crystal, system, method, remark, result
"α-AlF3(01-12), six-coordinated site", "ligand transfer F* + Al(C2H5)3 → C2H5* + AlF(C2H5)2, which hands C2H5 to a top Al atom (originally bonded to 6 F), surface unit cell of 1.92 nm²", rev-vdW-DF2//r2SCAN+rVV10, not checked against measurements; the product has a lower form, reaction energy (from the separated reactants to the separated products) 0.84 eV; desorption energy of the gaseous product 2.03 eV
a-InZnO (In:Zn = 2:1), "In atom (bonded to 6 O; 3.47 Å from the defect) at interstitial H (charge -1; as H on metal; nearest metals Zn at 1.8 Å, In at 1.9 Å, Zn at 2.3 Å, Zn at 2.9 Å and In at 3.5 Å)", LAK on r2SCAN geometries, "such values missed their lab check, which had only other elements; a learned potential made the glass; usually not the lowest form at this charge; the sign means little, as η is near 1", quadrupole coupling C_Q of ¹¹⁵In -180 MHz
reaction HF* → F* + H* on Si-terminated MnP-type RhSi(011) (axes b < a < c) precovered with 10.1 F per nm², 1.58 nm² surface supercell, r2SCAN+rVV10//rev-vdW-DF2, "the same calculation in rev-vdW-DF2 missed its lab check on clean surfaces' barriers; the layer has a lower arrangement that the search missed; the surface itself rearranges; counts from the reactant's rearranged layer; the top may be too high, as its layer is in a higher form than the reactant's; may include a further rebuilding of the surface; any barrier to entering the layer is left out", energy of the transition state relative to the gas-phase reactant -0.01 eV
wurtzite AlN with Li on 12.5% of the cation sites and Hf on 25% of the cation sites, "stress-free, one quasi-random Al30Hf12Li6N48 cell, lowest unconstrained path found for polarization reversal in 48 formula units", r2SCAN+rVV10, -, volume per cation site (at the transition state) 22.25 Å³; c/a ratio (at the transition state) 1.317; calculated band gap (at the transition state) 2.0 eV
homogeneous gas reaction in which HfF4 and SiCl4 swap ligands to yield HfClF3 and SiCl3F, -, ωB97X-D3(BJ), -, "transition-state entropy at 298 K and 1 bar (relative to the separated reactants, singlet path) -165.3 J/(mol K); zero-point contribution to the transition-state enthalpy (relative to the separated reactants, singlet path) 3.8 kJ/mol"
"monoclinic ZrO2 of space group P21/c doped with Y (3.12% of cation sites) and Gd (3.12% of cation sites), compensated by vacancies on 1.56% of O sites", "cell and ions relaxed to zero stress, single Zr30YGdO63 SQS cell", DFT-LDA, not checked against measurements, shortest edge of the pseudocubic cell 5.124 Å; middle edge of the pseudocubic cell 5.184 Å; longest edge of the pseudocubic cell 5.270 Å
bare TiO2 rutile (110) surface, "Si atom (in Cl3Si; bonded to 3 Cl, and to Ti of the surface) of the adsorbed product of the step Si2Cl6 → SiCl3* + SiCl3* (SiCl3 = trichlorosilyl), coverage 0.87 × 10¹⁴ cm⁻²", r2SCAN ΔSCF on r2SCAN+rVV10 geometries, not checked against measurements; the product may have lower forms, core-level Si 2p3/2 binding-energy shift (relative to Si bonded to 3 Cl and Si in gaseous Si2Cl6) -2.19 eV; initial-state part of the Si 2p3/2 shift (relative to Si bonded to 3 Cl and Si in gaseous Si2Cl6) -0.70 eV; final-state (screening) part of the Si 2p3/2 shift (relative to Si bonded to 3 Cl and Si in gaseous Si2Cl6) -1.49 eV
"reaction TaO(OH)2-OTaO(OH)2 + CH3COOH (aq, Ta-O cleavage, Ta2O5 cluster model)", "3 extra explicit H2O, [etchant] = 1 M, incoming ligand coordinates to the metal first", r2SCAN-D4/SMD//B3LYP-D4, "this method missed its lab check; the change with temperature is unreliable; the metal has fewer neighbors than in many solids, so may react far more easily than its film; the metal may hold too few waters; ωB97M-V's barriers on metals are below measured ones; forms with a further bridge, which can be much lower, were left out", "log10 of the Eyring rate per bond in s⁻¹ (80 °C, 1 mol/L of etchant) 5.0"